Computed values

amorphous InGaZnO4 of low density (5.24 g/cm³), O atom (neighbours Ga at 1.87 Å (which has 4 O), Zn at 2.02 Å (3 O), In at 2.06 Å (4 O); 2.64 Å from the defect) at an O vacancy holding one H (charge +1; as H on metal; the missing O was bonded to 2 Ga and 1 Zn; nearest metals Ga at 1.7 Å, Zn at 1.8 Å, Ga at 2.8 Å, Zn at 3.4 Å and Ga at 3.7 Å)
functional: LAK ΔSCF on r2SCAN geometries
remark: not checked against measurements; a learned potential made the glass; the structure isn't a minimum in HSE06; includes a lasting rearrangement of the glass; without the cell's charged background, about 0.2 eV higher per unit of positive charge
O 1s core-level shift (CLS) from the mean O binding energy in the pristine film: 1.03 eV

wurtzite BeO (P63mc), interstitial H, charge +1, atom: O with 1 H at 0.96 Å and 3 Be at 1.68 Å, 1.0 Å from the defect
functional: r2SCAN ΔSCF
remark: such values missed their lab check
ΔEB(O 1s) relative to the perfect crystal: 2.51 eV
initial-state O 1s binding-energy shift with respect to the pristine crystal: 2.22 eV
screening contribution to the O 1s binding-energy shift with respect to the pristine crystal: 0.29 eV

Ga2O3 in the amorphous phase, O atom (of those within 4 Å) whose 1s level changes most at interstitial H (charge -1)
functional: LAK ΔSCF on r2SCAN geometries
remark: not checked against measurements; a learned potential made the glass; without the cell's charged background, about 0.2 eV higher per unit of positive charge; some sites aren't minima in HSE06; some sites include a lasting rearrangement of the glass; most sites probably have a lower form
O 1s BE shift vs. the defect-free film's O mean (average of 16 sites): -0.38 eV
O 1s core-level shift (CLS) from the mean O 1s BE of the defect-free film, minimum across 16 sites: -1.40 eV
O 1s core-level binding energy shift relative to the O average in the defect-free film (maximum over 16 sites): 0.60 eV

amorphous In-Zn mixed oxide with a molar In-to-Zn ratio of 1:5, O atom (of a hydroxyl; neighbours Zn at 2.00 Å (which has 5 O), Zn at 2.00 Å (4 O), Zn at 2.02 Å (4 O); H at 1.022 Å; 1.02 Å from the defect) at interstitial H (charge +1; as a hydroxyl; nearest metals Zn at 2.4 Å, Zn at 2.4 Å, Zn at 2.4 Å, Zn at 2.5 Å and Zn at 2.5 Å)
functional: LAK ΔSCF on r2SCAN geometries
remark: a learned potential made the glass; without the cell's charged background, about 0.2 eV higher per unit of positive charge
O 1s core-level shift (CLS) from the mean O binding energy in the pristine film: 1.50 eV

alpha-quartz SiO2 (P3221), Mg on Si's site next to a vacancy of O, charge -2, atom: O with 1 Si at 1.55 Å and 1 Mg at 1.90 Å, 1.9 Å from the defect
functional: HSE06 ΔSCF on r2SCAN geometries
remark: such values missed their lab check
ΔEB(O 1s) relative to the perfect crystal: -4.39 eV

Al-doped HfO2/SiO2 gate stack on Si(001), O atom (bonded to 2 Si at 1.63 to 1.64 Å with an angle of 119°; 2.4 Å into the amorphous SiO2 from the SiO2/HfO2 interface nearest the channel's lower face) in a stack
functional: HSE06 ΔSCF
remark: atoms' shifts narrowly missed their lab check; one small model of the interface
ΔBE(O 1s) vs. the interior mean of the a-SiO2 on the channel's top surface: 0.24 eV

a-InGaZnO (In:Ga:Zn = 3:1:1), O atom (neighbours Ga at 1.88 Å (which has 4 O), In at 2.13 Å (5 O), In at 2.20 Å (5 O), In at 2.59 Å (4 O); 2.74 Å from the defect) at an O vacancy (charge 0; the missing O was bonded to 2 In and 1 Zn; nearest metals In at 2.0 Å, Zn at 2.1 Å, In at 2.6 Å, In at 2.7 Å and Ga at 3.4 Å)
functional: LAK ΔSCF on r2SCAN geometries
remark: not checked against measurements; a learned potential made the glass; it may ionize in a larger cell
O 1s core-level shift (CLS) from the mean O binding energy in the pristine film: 0.82 eV

bare cubic TaN(100), distorted, O atom (bonded to C, and to Ta of the surface; O-C 1.20 Å, O-surface Ta 2.27 Å; one of 2 alike) of intact adsorbed Mo(CO)6, coverage 0.65 per nm²
functional: PBEsol ΔSCF on r2SCAN+rVV10 geometries
remark: not checked against measurements; the thin slab distorts; the surface is metastable, as it has a lower form; the slab is probably too thin, so it may be 0.4 eV off
chemical shift ΔEb of the O 1s photoelectron line against C-bonded O in Mo hexacarbonyl vapour, on adding the substrate's work function before adsorption: -3.44 eV

bare Ru(0001), O atom (bonded to N, and to Ru of the surface) of intact adsorbed N2O, coverage 0.99 per nm²
functional: RPBE ΔSCF on r2SCAN+rVV10 geometries
remark: not checked against measurements; at best metastable, as a reacted form is lower
O 1s CLS vs. N-bonded O in gas-phase N2O (WF of the adsorbate-free surface added): -6.57 eV

baddeleyite (ZrO2), beryllium substituting for zirconium (BeZr), charge -2, atom: O with 1 Be at 1.53 Å and 2 Zr at 2.07 to 2.13 Å, 1.5 Å from the defect
functional: PBEsol ΔSCF on r2SCAN geometries
remark: such values missed their lab check
oxygen 1s core-electron binding energy minus its value at the same site in the defect-free lattice: -0.18 eV
O 1s XPS chemical shift vs. the mean of all oxygen sites in the defect-free crystal: -0.41 eV

amorphous In-Ga mixed oxide with a molar In-to-Ga ratio of 3:1, O atom (neighbours Ga at 1.90 Å (which has 5 O), In at 2.10 Å (5 O), In at 2.20 Å (6 O), In at 2.32 Å (6 O)), quenched, defect-free, sample ID 3
functional: r2SCAN ΔSCF
remark: not checked against measurements; a learned potential made the glass
O 1s core-level shift (CLS) from the mean O binding energy in the pristine film: 0.33 eV

amorphous HfO2 on amorphous Al2O3, O atom (bonded to 3 Hf at 2.04 to 2.36 Å; 4.7 Å from the defect's centre; 3.3 Å into the amorphous HfO2 from the interface) at an O vacancy (charge 0; 4.1 Å into the amorphous HfO2 from the interface) in a stack
functional: r2SCAN ΔSCF on HSE06 geometries
remark: atoms' shifts narrowly missed their lab check; one small model of the interface
O 1s XPS peak shift toward higher binding energy from the average position inside the amorphous HfO2 before the defect is introduced: -0.38 eV

0.25 ML O(fcc)/Ir(111)-(2×2), O atom (bonded to N) of intact adsorbed N2O, θ = 0.98 nm⁻²
functional: PBEsol ΔSCF on r2SCAN+rVV10 geometries
remark: not checked against measurements; at best metastable, as a reacted form is lower
O 1s CLS vs. N-bonded O in gas-phase N2O (WF of the adsorbate-free surface added): -2.71 eV

bare Cu(111) surface, O atom (bonded to C and Hf, and to Cu of the surface; one of 2 alike) of intact adsorbed Hf(OMe)4, θ = 1.14 nm⁻²
functional: r2SCAN ΔSCF on r2SCAN+rVV10 geometries
remark: not checked against measurements
core-level O 1s binding-energy shift (relative to O bonded to C and Hf in gaseous Hf(OMe)4, after adding the adsorbate-free surface's work function): -0.96 eV
initial-state part of the O 1s shift (relative to O bonded to C and Hf in gaseous Hf(OMe)4, after adding the adsorbate-free surface's work function): 1.52 eV
final-state (screening) part of the O 1s shift (relative to O bonded to C and Hf in gaseous Hf(OMe)4, after adding the adsorbate-free surface's work function): -2.48 eV

monoclinic HfO2 (P21/c, #14), indium–hydrogen complex (In_Hf–H_i), charge 0, atom: O with 2 Hf at 2.01 to 2.03 Å and 1 In at 2.23 Å, 2.2 Å from the defect
functional: PBEsol ΔSCF on r2SCAN geometries
remark: such values missed their lab check
oxygen 1s core-electron binding energy minus its value at the same site in the defect-free lattice: -0.33 eV
O 1s XPS chemical shift vs. the mean of all oxygen sites in the defect-free crystal: -0.56 eV

rutile TiO2 (P42/mnm, #136), zirconium substituting for titanium (ZrTi), charge 0, atom: O with 2 Ti at 1.93 to 1.95 Å and 1 Zr at 2.07 Å, 2.1 Å from the defect
functional: r2SCAN ΔSCF
remark: such values missed their lab check
ΔEB(O 1s) relative to the perfect crystal: 0.01 eV
initial-state O 1s binding-energy shift with respect to the pristine crystal: -0.14 eV
screening contribution to the O 1s binding-energy shift with respect to the pristine crystal: 0.15 eV

N-incorporated SiO2 on Si(001), O atom (bonded to 2 Si at 1.62 to 1.63 Å with an angle of 123°; 2.0 Å into the amorphous SiO2 from the interface) in a stack
functional: PBEsol ΔSCF on HSE06 geometries
remark: atoms' shifts narrowly missed their lab check; one small model of the interface
O 1s binding energy shift relative to the average inside the amorphous SiO2: -0.21 eV
O 1s BE shift due to initial-state effects, relative to the average BE inside the a-SiO2 layer: -0.04 eV
screening contribution to the O 1s binding energy shift relative to the average in the amorphous SiO2 interior: -0.17 eV

MgO, carbon substituting for oxygen (CO), charge -2, atom: O with 6 Mg at 2.02 to 2.19 Å, 3.1 Å from the defect
functional: PBEsol ΔSCF on r2SCAN geometries
remark: such values missed their lab check
ΔEB(O 1s) relative to the perfect crystal: -1.11 eV

amorphous In-Ga-Zn oxide (In:Ga:Zn = 2:2:1), O atom (neighbours Ga at 1.91 Å (which has 4 O), Ga at 1.96 Å (5 O), Zn at 1.96 Å (5 O), Zn at 2.23 Å (3 O); 3.18 Å from the defect) at interstitial H (charge -1; as H on metal; nearest metals Zn at 1.6 Å, In at 2.0 Å, In at 3.3 Å, Ga at 3.4 Å and In at 3.6 Å)
functional: r2SCAN ΔSCF
remark: not checked against measurements; a learned potential made the glass; usually not the lowest form at this charge; includes a lasting rearrangement of the glass; without the cell's charged background, about 0.2 eV higher per unit of positive charge
O 1s core-level shift (CLS) from the mean O binding energy in the pristine film: 0.52 eV

α-Al2O3 (R-3c, #167), carbon–oxygen complex (C_Al–O_i), charge +1, atom: O with 1 C at 1.41 Å and 1 O at 1.47 Å, part of the defect
functional: PBEsol ΔSCF on r2SCAN geometries
remark: such values missed their lab check
ΔEB(O 1s) relative to the perfect crystal: 2.58 eV

a-InGaZnO (In:Ga:Zn = 2:1:1), O atom (neighbours Ga at 1.82 Å (which has 4 O), In at 2.19 Å (6 O), In at 2.34 Å (6 O), In at 2.35 Å (5 O)), quenched, defect-free, sample ID 4
functional: HSE06 ΔSCF on r2SCAN geometries
remark: not checked against measurements; a learned potential made the glass
O 1s core-level shift (CLS) from the mean O binding energy in the pristine film: -0.18 eV

amorphous Al2O3 on β-Ga2O3(-201), O atom (bonded to 3 Ga at 1.83 to 1.95 Å; 6.0 Å into the β-Ga2O3 from the interface) in a stack
functional: PBEsol ΔSCF on HSE06 geometries
remark: atoms' shifts narrowly missed their lab check; one small model of the interface; the glass has partly ordered
O 1s XPS chemical shift from the mean line in the interior of the β-Ga2O3 layer: -0.11 eV
initial-state part of the O 1s shift (relative to the mean line inside the β-Ga2O3): -0.22 eV
final-state (screening) part of the O 1s shift (relative to the mean line inside the β-Ga2O3): 0.11 eV

amorphous In-Ga-Zn oxide (In:Ga:Zn = 1:3:6), O atom (of a hydroxyl; neighbours Ga at 2.06 Å (which has 5 O), Zn at 2.07 Å (4 O), In at 2.36 Å (5 O); H at 0.976 Å; 0.98 Å from the defect) at an O vacancy holding two H (charge +2; as one H on metal and a hydroxyl; the missing O was bonded to 1 In, 1 Ga and 1 Zn; nearest metals Ga at 2.1 Å, Zn at 2.5 Å, In at 2.7 Å, Zn at 3.3 Å and Ga at 3.5 Å)
functional: HSE06 ΔSCF on r2SCAN geometries
remark: a learned potential made the glass; without the cell's charged background, about 0.2 eV higher per unit of positive charge
O 1s core-level shift (CLS) from the mean O binding energy in the pristine film: 1.48 eV

a-InGaZnO (In:Ga:Zn = 1:1:4), O atom (of a hydroxyl; neighbours Zn at 2.00 Å (which has 4 O), In at 2.28 Å (5 O), In at 2.42 Å (3 O); H at 0.979 Å; 0.98 Å from the defect) at interstitial H (charge -1; as a hydroxyl; nearest metals Zn at 2.5 Å, Zn at 2.6 Å, In at 2.7 Å, In at 2.8 Å and Zn at 2.9 Å)
functional: HSE06 ΔSCF on r2SCAN geometries
remark: a learned potential made the glass; it may ionize in a larger cell; metals trap two of the electrons, and in HSE06 such forms are almost never as stable as charge +1; without the cell's charged background, about 0.2 eV higher per unit of positive charge
O 1s core-level shift (CLS) from the mean O binding energy in the pristine film: 1.63 eV